Simulation summary

At the detailed balance with unit sticking on rev-vdW-DF2 level, MoF6/MoSi2(110) (tetragonal phase, Mo/Si-terminated) (remark: this method missed its lab check on binding energies) shows a desorption rate constant at 200 °C, log10(k/s⁻¹) of -4.7, a desorption rate constant at 300 °C, log10(k/s⁻¹) of -1.2 and a desorption rate constant at 400 °C, log10(k/s⁻¹) of 1.2.
At the detailed balance with unit sticking on rev-vdW-DF2 level, Si2Cl6 adsorbed on the silicon-terminated (021) face of the C49 polymorph of TiSi2 (a axis shortest, b axis longest) (remark: this method missed its lab check on binding energies) shows a desorption rate constant at 200 °C, log10(k/s⁻¹) of 12.6, a desorption rate constant at 300 °C, log10(k/s⁻¹) of 13.3 and a desorption rate constant at 400 °C, log10(k/s⁻¹) of 13.7.
According to detailed balance with unit sticking on r²SCAN+rVV10//rev-vdW-DF2, Si(CH3)3(N(CH3)2) adsorbed on Mo(110) (remark: the same calculation in rev-vdW-DF2 missed its lab check on binding energies) has a desorption rate constant at 200 °C, log10(k/s⁻¹) of 4.7, a desorption rate constant at 300 °C, log10(k/s⁻¹) of 7.0 and a desorption rate constant at 400 °C, log10(k/s⁻¹) of 8.7.
At the detailed balance with unit sticking on rev-vdW-DF2 level, TiBr4/TiSi(210) (Si termination, lattice parameters b < c < a) (remark: this method missed its lab check on binding energies) shows a desorption rate constant at 200 °C, log10(k/s⁻¹) of -8.7, a desorption rate constant at 300 °C, log10(k/s⁻¹) of -4.2 and a desorption rate constant at 400 °C, log10(k/s⁻¹) of -1.1.